Computed values

| compound | space group | functional | result |
|---|---|---|---|
| O3 Rb2 Ti1 | Cmce | HSE06 hybrid DFT | computed least direct gap 5.57 eV; density 3.64 g/cm³; energy above competing phases -37 meV/atom |
| Al2 Be1 N4 Si1 | I-42m | r2SCAN meta-GGA | formation energy -1.47 eV/atom |
| Cd3 Mg2 Se5 | I-4m2 | the study of doping limits (r2SCAN+rVV10, against HSE06's band edges) | n-type doping limit below the conduction-band bottom -0.57 eV; p-type doping limit above the valence-band top 0.10 eV; lower doping limit -0.57 eV |
| Ga8 Ir3 Lu3 | Immm | r2SCAN meta-GGA | net magnetic moment 0.00 μB/atom |